First-principles data

* Ga2Hf2Ru5 [#164]: r2SCAN (remark: the magnetic order is undecided) largest atomic magnetic moment 1.74 μB, J_s 0.16 T, unsigned degree of spin polarisation at E_F 3 %, FM stabilisation energy against the most favourable competing order 0.0 meV per magnetic atom
* ordered Ta5Te2.5Se6.5 [#36]: r²SCAN+rVV10 largest atomic magnetic moment 0.75 μB, J_s 0.04 T, unsigned degree of spin polarisation at E_F 28 %, FM stabilisation energy against the most favourable competing order 5 meV per magnetic atom
* Ca6Fe5Ge5O24 [#88]: r²SCAN+U (remark: the magnetic order is undecided) largest atomic magnetic moment 4.06 μB, J_s 0.22 T
* O4Ti3 [#47]: r²SCAN+U largest atomic magnetic moment 0.85 μB, J_s 0.00 T
* Al3O6Ti [#1]: r²SCAN+U largest atomic magnetic moment 0.68 μB, J_s 0.00 T, FM stabilisation energy against the most favourable competing order -1 meV per magnetic atom
* Au7F48HgSb7Tc [#1]: r²SCAN+rVV10 (remark: the magnetic order is undecided) largest atomic magnetic moment 1.62 μB, J_s 0.04 T, FM stabilisation energy against the most favourable competing order 0.0 meV per magnetic atom
* RuS36W17 [#38]: r²SCAN+rVV10 largest atomic magnetic moment 0.57 μB, J_s 0.00 T
* Ag8O27Ru8 [#1]: r2SCAN (remark: the magnetic order is undecided) largest atomic magnetic moment 1.18 μB, J_s 0.07 T, unsigned degree of spin polarisation at E_F 15 %
* MnAlO3 [P-1]: r²SCAN+U largest atomic magnetic moment 3.28 μB, J_s 0.00 T, FM stabilisation energy against the most favourable competing order -40 meV per magnetic atom
* Ir15La16MnO48 [#2]: r2SCAN (remark: the magnetic order is undecided) largest atomic magnetic moment 3.35 μB, J_s 0.05 T, FM stabilisation energy against the most favourable competing order 0.0 meV per magnetic atom
* B2Co2Zn [#65]: r2SCAN largest atomic magnetic moment 0.85 μB, J_s 0.00 T, unsigned degree of spin polarisation at E_F 0.00 %, FM stabilisation energy against the most favourable competing order -23 meV per magnetic atom
* N32Ti15Zn17 [#1]: r2SCAN (remark: the magnetic order is undecided) largest atomic magnetic moment 0.33 μB, J_s 0.03 T, unsigned degree of spin polarisation at E_F 82 %, FM stabilisation energy against the most favourable competing order 0.0 meV per magnetic atom